DFT results

PBEsol gives the (10-10) surface of Sc3CoGa3Sn2 (space group P-62m) (12.0 Å film) a mean density of states in a window of roughly ±0.2 eV centred on EF of 0.547 states/eV per atom.
r2SCAN predicts that Al2 Fe8 Si1 (100) (space group C2/m, No. 12) (10.0 Å thick) has a mean density of states in a window of roughly ±0.2 eV centred on EF of 0.654 states/eV per atom, a spin polarization P close to the Fermi level of -48.65 % and a largest on-site spin moment of 2.893 μB.
HISS gives ZrTiGe (space group I4/mmm) a mean density of states in a window of roughly ±0.2 eV centred on EF of 0.741 states/eV per atom.
HLE17 predicts that SrMgAl4 (space group P6/mmm) has a mean density of states in a window of roughly ±0.2 eV centred on EF of 0.482 states/eV per atom.